Calculated properties

compound, space group, system, method, remark, shortest interatomic distance d(Ti–Si) at the highest stress for pairs that were neighbours before straining [Å], max. Ti-Si interatomic distance at max. stress (zero-strain neighbor list) [Å], minimum Si–Si distance at maximum stress among atoms that are neighbors in the unstrained crystal [Å], longest Si–Si bond length at peak stress (bonds as defined in the unstrained crystal) [Å]
TiSi2, Fddd, "C54 structure, axes b < a < c, in compression along [001], other stresses relaxed", r2SCAN meta-GGA, past the first instability in r2SCAN, 2.32, 3.01, 2.33, 3.00